We ran PBE0-D3(BJ)//ωB97X-D3(BJ) on the gas-phase dissociation Ti(OMe)4(NHMe2) → Ti(OMe)4 + HNMe2 (remark: not checked against measurements) and found that its bond dissociation energy at 0 K is 0.55 eV. When the gas-phase dissociation Sc(OH)(OEt)2 → Sc(OEt)2 + OH is calculated with ωB97M-V//ωB97X-D3(BJ) (remark: not checked against measurements), the bond dissociation energy at 0 K is 5.40 eV. We ran CCSD(T)//ωB97X-D3(BJ) on the gas-phase dissociation TeMe(OSiMe3) → Te(OSiMe3) + CH3 (remark: not checked against measurements) and found that its bond dissociation energy at 0 K is 2.23 eV. We ran CCSD(T)//ωB97X-D3(BJ) on the gas-phase dissociation MgCp(SMe) → MgCp + SMe (remark: not checked against measurements) and found that its bond dissociation energy at 0 K is 3.29 eV. When the gas-phase dissociation Ru(allyl)Cl(CO) → Ru(allyl)Cl + CO is calculated with CCSD(T)//ωB97X-D3(BJ) (remark: not checked against measurements; some of this molecule's thresholds have a large triples correction), the bond dissociation energy at 0 K is 2.09 eV. We ran ωB97M-V//ωB97X-D3(BJ) on the unimolecular gas-phase decomposition of Cr(C₆H₆)(CO)₂ to Cr(C₆H₆)(CO) + CO (remark: not checked against measurements; a ground state's spin is unsure) and found that its bond dissociation energy at 0 K is 1.29 eV. When the gas-phase dissociation Hf(MeCp)Me → HfMe + MeCp is calculated with CCSD(T)//ωB97X-D3(BJ) (remark: not checked against measurements), the bond dissociation energy at 0 K is 4.30 eV. When the unimolecular gas-phase decomposition of Co(CF₃)(CO)₄ to Co(CO)₄ + CF₃ is calculated with B2GP-PLYP-D3(BJ)//ωB97X-D3(BJ) (remark: not checked against measurements; the double hybrid and the other functionals disagree; spin-contaminated), the bond dissociation energy at 0 K is 3.01 eV. When the gas-phase dissociation SbMe2(OSiMe3) → SbMe2 + OSiMe3 is calculated with PBE0-D3(BJ)//ωB97X-D3(BJ) (remark: not checked against measurements), the bond dissociation energy at 0 K is 3.57 eV. We ran PBE0-D3(BJ)//ωB97X-D3(BJ) on the gas-phase dissociation TeH(hmds) → Te(hmds) + H (hmds: bis(trimethylsilyl)amido) (remark: not checked against measurements) and found that its bond dissociation energy at 0 K is 2.49 eV. We ran CCSD(T)//ωB97X-D3(BJ) on the gas-phase dissociation GaPhCl2 → GaCl2 + Ph (remark: not checked against measurements) and found that its bond dissociation energy at 0 K is 3.79 eV. We ran B2GP-PLYP-D3(BJ)//ωB97X-D3(BJ) on the gas-phase dissociation CrCp(CO)(NO) → Cr(CO)(NO) + Cp (remark: not checked against measurements) and found that its bond dissociation energy at 0 K is 3.50 eV. When the gas-phase dissociation TeMe(OSiMe3) → TeMe + OSiMe3 is calculated with ωB97M-V//ωB97X-D3(BJ) (remark: not checked against measurements), the bond dissociation energy at 0 K is 2.72 eV. When the gas-phase dissociation MoCl5(thf) → MoCl5 + THF (thf: tetrahydrofuran) is calculated with r²SCAN-D4//ωB97X-D3(BJ) (remark: not checked against measurements), the bond dissociation energy at 0 K is 0.87 eV. When gas-phase Pd(NH₂)(hfac) → Pd(NH₂) + hfac (hfac: hexafluoroacetylacetonato) is calculated with B2GP-PLYP-D3(BJ)//ωB97X-D3(BJ) (remark: not checked against measurements), the bond dissociation energy at 0 K is 3.45 eV. When the gas-phase dissociation VEt3(OH) → VEt2(OH) + C2H5 is calculated with B2GP-PLYP-D3(BJ)//ωB97X-D3(BJ) (remark: not checked against measurements), the bond dissociation energy at 0 K is 2.15 eV. When the unimolecular decomposition of SnCl₄(OH₂)(g) to SnCl₃(OH₂)(g) and Cl(g) is calculated with CCSD(T)//ωB97X-D3(BJ) (remark: not checked against measurements), the bond dissociation energy at 0 K is 3.51 eV. We ran PBE0-D3(BJ)//ωB97X-D3(BJ) on the gas-phase dissociation RhCp(vtms) → RhCp + SiMe3(vinyl) (vtms: vinyltrimethylsilane) (remark: not checked against measurements) and found that its bond dissociation energy at 0 K is 2.30 eV. When the gas-phase dissociation SbCl2(OtBu) → SbCl2 + OtBu is calculated with ωB97M-V//ωB97X-D3(BJ) (remark: not checked against measurements), the bond dissociation energy at 0 K is 3.09 eV. When the gas-phase dissociation Zr(vinyl)4 → Zr(vinyl)3 + C2H3 is calculated with CCSD(T)//ωB97X-D3(BJ) (remark: not checked against measurements), the bond dissociation energy at 0 K is 3.27 eV. We ran PBE0-D3(BJ)//ωB97X-D3(BJ) on the gas-phase dissociation MgCp(SiH3) → Mg(SiH3) + Cp (remark: not checked against measurements) and found that its bond dissociation energy at 0 K is 3.51 eV. We ran ωB97M-V//ωB97X-D3(BJ) on the gas-phase dissociation S(OH)(OtBu) → S(OH) + OtBu (remark: not checked against measurements) and found that its bond dissociation energy at 0 K is 2.83 eV. We ran B2GP-PLYP-D3(BJ)//ωB97X-D3(BJ) on the gas-phase dissociation SiCl3(hfac) → SiCl2(hfac) + Cl (hfac: hexafluoroacetylacetonato) (remark: not checked against measurements) and found that its bond dissociation energy at 0 K is 2.47 eV. When the gas-phase dissociation VH(vinyl)3 → V(vinyl)3 + H is calculated with CCSD(T)//ωB97X-D3(BJ) (remark: not checked against measurements; some of this molecule's thresholds have a large triples correction), the bond dissociation energy at 0 K is 2.11 eV. When W(CO)₅(py) → W(CO)₅ + py in the gas phase (py: pyridine) is calculated with ωB97M-V//ωB97X-D3(BJ) (remark: not checked against measurements), the bond dissociation energy at 0 K is 1.60 eV. When the gas-phase dissociation NbCl5(NMe3) → NbCl5 + NMe3 is calculated with r²SCAN-D4//ωB97X-D3(BJ) (remark: not checked against measurements), the bond dissociation energy at 0 K is 0.86 eV. When the unimolecular gas-phase decomposition of MoCl₅(OH) to MoCl₅ + OH is calculated with CCSD(T)//ωB97X-D3(BJ) (remark: not checked against measurements; some of this molecule's thresholds have a large triples correction), the bond dissociation energy at 0 K is 2.03 eV. We ran PBE0-D3(BJ)//ωB97X-D3(BJ) on the gas-phase dissociation MnCp(CO)(NH3) → MnCp(CO) + NH3 (remark: not checked against measurements; a ground state's spin is unsure) and found that its bond dissociation energy at 0 K is 0.44 eV. We ran PBE0-D3(BJ)//ωB97X-D3(BJ) on the gas-phase dissociation Zr(SiH3)(NMe2)3 → Zr(NMe2)3 + SiH3 (remark: not checked against measurements) and found that its bond dissociation energy at 0 K is 2.82 eV. When the gas-phase dissociation IrCp(vtms)(CO) → Ir(vtms)(CO) + Cp (vtms: vinyltrimethylsilane) is calculated with B2GP-PLYP-D3(BJ)//ωB97X-D3(BJ) (remark: not checked against measurements), the bond dissociation energy at 0 K is 4.33 eV. When the gas-phase dissociation SbH2(NEt2) → SbH(NEt2) + H is calculated with r²SCAN-D4//ωB97X-D3(BJ) (remark: not checked against measurements), the bond dissociation energy at 0 K is 2.51 eV. When the isolated-molecule dissociation GeF(hmds) → GeF + hmds (hmds: bis(trimethylsilyl)amido) is calculated with B2GP-PLYP-D3(BJ)//ωB97X-D3(BJ) (remark: not checked against measurements), the bond dissociation energy at 0 K is 4.21 eV.